DFT results

Mg6P3As in R-3m
functional: HSEsol
computed bandgap: 1.13 eV

Si2N2O, (110) slab, around 9 Å in thickness
functional: LAK
computed Eg^dir: 4.497 eV

ScAu2, (001) slab, around 13 Å in thickness
functional: DFT (r2SCAN)
computed bandgap: 0.00 eV

HgCdSTe in P-4m2, Cl substituting for S (Cl_S), 1 in every 8 substituted
functional: revPBE+D3(BJ)
remark: doubtful: it includes the strain energy of another functional's geometry
substitutional energy: 0.02 eV